First-principles data

According to DFT-r2SCAN, cubic copper vanadium oxide (CuVO$_{3}$) [Im$\bar{3}$] has an EFG tensor eigenvalue V$_{zz}$ for V of 1.73 ×10²¹ V/m², an EFG asymmetry (V) of 0.00, a magnitude of the V quadrupole coupling constant of 2.17 MHz, a maximum vanadium nuclear quadrupole resonance (NQR) frequency of 0.466 MHz, an EFG tensor eigenvalue V$_{zz}$ for O of -2.61 ×10²¹ V/m² and an EFG asymmetry (O) of 0.40.
At the r2SCAN shifted to the HSE06 gap level, orthorhombic barium cadmium titanium oxide (BaCd$_{2}$Ti$_{2}$O$_{7}$) [Imm2] shows a real part of the refractive index for E ∥ a at 589 nm of 2.22, a refractive index at 589 nm for light polarized along b of 2.11 and a c-axis refractive index at 589 nm of 2.08.
At the DFT-r2SCAN level, tetragonal lanthanum palladium zinc germanide (LaPdZnGe$_{2}$) [I$\bar{4}$m2] shows a L* value of 75, a CIELAB a* of 0.00, a colour coordinate b* of -3 and a chroma C* of 3.
At the r2SCAN+rVV10 shifted to the HSE06 gap level, rhombohedral sodium rhenium bromide (Na$_{2}$ReBr$_{6}$) [R$\bar{3}$] shows a static refractive index n(0) of 1.99, an electronic dielectric constant of 3.97, an index of refraction at 589 nm of 2.09, a long-wavelength birefringence of 0.010, a refractive-index anisotropy at 589 nm of 0.022 and an Abbe number of 11.
According to r2SCAN + SOC, Ni₂WC₈N₈ [No. 140] has a valence-band spin splitting of 0.00 meV, a coefficient α of the SOC-induced valence-band spin splitting of 0.00 eV Å, a conduction-band spin splitting of 0.00 meV and a conduction band spin splitting parameter α$_{c}$ of 0.00 eV Å.
According to DFT-r2SCAN, monoclinic HfSn(PO$_{4}$)$_{2}$ [C2/m] has a computed energy gap of 4.28 eV.
According to DFT-r2SCAN, Sr2Ca3Au2 [C2/m] has a heat of formation of -0.53 eV atom⁻¹.
At the r2SCAN+U level, monoclinic barium nickel ruthenium oxide (BaNiRu$_{2}$O$_{8}$) [C2/m] shows a single-crystal elastic constant C44 of 26.2 GPa, a single-crystal elastic constant C55 of 23.6 GPa, a single-crystal elastic constant C66 of 12.4 GPa, a single-crystal elastic constant C15 of -16.1 GPa, a single-crystal elastic constant C25 of -7.0 GPa and a single-crystal elastic constant C35 of -12.1 GPa.